1. (0001)-oriented Zr21Si6C6N22 surface (space group P-3m1): GGA-PBEsol vacuum work function 5.54 eV
2. (0001)-oriented Ti4Pb2C3 surface (space group P-3m1): r²SCAN vacuum work function 4.66 eV
3. (01-11)-oriented LiSn2Te3 surface (space group P-3m1): r²SCAN+rVV10 vacuum work function 4.71 eV
4. OsSi2 (space group C2/m), (111) surface: r²SCAN vacuum work function 4.93 eV
5. (001)-oriented Ba2NbO4 surface (space group I4/mmm): r²SCAN+rVV10 vacuum work function 2.43 eV
6. (20-3)-oriented Y2Sc3O7 surface (space group C2/m): r²SCAN vacuum work function 3.24 eV
7. (010)-oriented TiReB3 surface (space group Cmcm): GGA-PBEsol vacuum work function 4.72 eV
8. (001)-oriented α-nickel diarsenide surface, NM calculation: r²SCAN vacuum work function 5.00 eV